Simulation summary

| Crystal | Space group | Case | Theory | Result |
|---|---|---|---|---|
| Au8Ag3Ga2 | Cmmm | neutral Ag vacancy (10-fold site), 26-atom cell | SG4 | electronic density of states near the Fermi level (within about 0.4 eV) 0.303 states/eV per atom |
| FePdNi<sub>6</sub> | P-6m2 | Pt<sub>Ni</sub> center (site 1 of 2), substitution level 1/18 | PBEsol | electronic density of states near the Fermi level (within about 0.4 eV) 1.221 states/eV per atom; spin polarization ratio near the Fermi energy -61.37 %; total spin moment m<sub>s</sub> of the cell 21.02 μ_B; maximum local spin moment 2.925 μ_B |
| IrPd<sub>3</sub>Al<sub>4</sub> | R3 | Si<sub>Al</sub> center (next to 6 Al, 2 Ir and 5 Pd), substitution level 1/16 | LDA | electronic density of states near the Fermi level (within about 0.4 eV) 0.358 states/eV per atom |
| Ti<sub>5</sub>CuSb<sub>3</sub> | P6<sub>3</sub>/mcm | Nb<sub>Ti</sub> center (8-fold site), substitution level 1/20 | r²SCAN | electronic density of states near the Fermi level (within about 0.4 eV) 0.650 states/eV per atom |
| TaB | Cmcm | Nb substituting for Ta, 25% Nb | r2SCAN+D3(BJ) | electronic density of states near the Fermi level (within about 0.4 eV) 0.209 states/eV per atom |
| Zr<sub>3</sub>Cr<sub>8</sub>Al | P3m1 | neutral Al<sub>Cr</sub> center (site 1 of 4), 36 atoms per supercell | PBEsol | electronic density of states near the Fermi level (within about 0.4 eV) 1.021 states/eV per atom |
| Cu<sub>3</sub>AsS<sub>4</sub> | I-42m | - | PBEsol+D3 | electronic density of states near the Fermi level (within about 0.4 eV) 0.232 states/eV per atom |
| Mg<sub>3</sub>AuZn<sub>8</sub> | R3m | - | TM | electronic density of states near the Fermi level (within about 0.4 eV) 0.250 states/eV per atom |
| ordered Pt<sub>3</sub>Si<sub>0.25</sub>Ge<sub>0.75</sub> | Cm | - | PBEsol | electronic density of states near the Fermi level (within about 0.4 eV) 0.350 states/eV per atom; alloy formation enthalpy from the C2/m parent compounds Pt<sub>3</sub>Si and Pt<sub>3</sub>Ge 3.256 meV atom⁻¹ |
| ZrPd<sub>14</sub>In | P4/mmm | neutral Vac<sub>Pd</sub> center (site 2 of 5), 32 atoms per supercell | PBEsol | electronic density of states near the Fermi level (within about 0.4 eV) 1.048 states/eV per atom |
| Pd9PtAl4 | P1 | close pair | r2SCAN+D3(BJ) | electronic density of states near the Fermi level (within about 0.4 eV) 0.339 states/eV per atom |
| BaLa<sub>3</sub>Ag<sub>4</sub> | P4/mmm | neutral La<sub>Ba</sub> center, 32 atoms per supercell | PBEsol | electronic density of states near the Fermi level (within about 0.4 eV) 1.027 states/eV per atom |
| Pd<sub>8</sub>In<sub>2</sub>Bi | Cmmm | Sn<sub>In</sub> center, substitution level 1/6 | HSE06 | electronic density of states near the Fermi level (within about 0.4 eV) 0.203 states/eV per atom |
| Ti4Ta4C7N | Fdd2 | far pair | optB88-vdW | electronic density of states near the Fermi level (within about 0.4 eV) 0.307 states/eV per atom |
| La<sub>6</sub>GeAs<sub>3</sub>S<sub>2</sub> | P-1 | - | LDA | electronic density of states near the Fermi level (within about 0.4 eV) 0.280 states/eV per atom |
| covellite CuS | P6<sub>3</sub>/mmc | neutral Vac<sub>Cu</sub> center (3-fold site), 36 atoms per supercell | PBEsol | electronic density of states near the Fermi level (within about 0.4 eV) 0.390 states/eV per atom |